{"compound": "ScGe3Te6", "space_group": "P312, trigonal", "method": "r²SCAN", "net magnetic moment [μB/atom]": 0.00}
{"compound": "K2NaInP2", "space_group": "Ibam, orthorhombic", "method": "r2SCAN+rVV10", "net magnetic moment [μB/atom]": 0.00}
{"compound": "Cr3MnB8", "space_group": "Pm, monoclinic", "method": "r²SCAN", "net magnetic moment [μB/atom]": 0.00}
{"compound": "LiPdGa2", "space_group": "Fm-3m, cubic", "method": "r²SCAN", "net magnetic moment [μB/atom]": 0.00}
{"compound": "LiMg2RuH7", "space_group": "P63/mmc", "method": "r2SCAN+rVV10", "net magnetic moment [μB/atom]": 0.00}
{"compound": "MgHf2ZrN4", "space_group": "I4/mmm, tetragonal", "method": "r²SCAN", "net magnetic moment [μB/atom]": 0.00}
{"compound": "Sc2ZrN3", "space_group": "Immm", "method": "r2SCAN+rVV10", "net magnetic moment [μB/atom]": 0.00}
{"compound": "La2CuFeO6", "space_group": "R-3, rhombohedral", "method": "r2SCAN+U", "net magnetic moment [μB/atom]": 0.30}